Simulation summary

molybdenum (No. 229), N_i center, at 1 bar N2, assuming no compound formation by RPBE on rescaled r²SCAN geometries (remark: the same calculation in r2SCAN missed its lab check on heats of solution) -> log₁₀ solubility of N (N/host atomic ratio) at 100 °C -16.8, log₁₀ solubility of N (N/host atomic ratio) at 400 °C -11.0, log₁₀ solubility of N (N/host atomic ratio) at 800 °C -8.3
Ni3Si (Pm-3m), interstitial N, under 1 bar each of NH3 and H2, if no compound forms by PBEsol on rescaled r²SCAN geometries (remark: not checked against measurements) -> log₁₀ solubility of N (N/host atomic ratio) at 100 °C -34.5, log₁₀ solubility of N (N/host atomic ratio) at 400 °C -19.0, log₁₀ solubility of N (N/host atomic ratio) at 800 °C -11.6